First-principles data

LDA gives H6InGaN2F6 in Cm (-2% biaxial strain in the (001) plane) a mean electron effective mass of 0.56 m_e.
vdW-DF-C09 predicts that RbK2Tl3I6 in C2/m has a mean electron effective mass of 0.40 m_e.
rev-vdW-DF2 gives C6H2Br2N2O in P212121 (at 2 GPa) a mean electron effective mass of 3.58 m_e.
GGA-PBEsol predicts that BaMgAg2V2O8 in P-3 (remark: doubtful) has a mean electron effective mass of 0.91 m_e.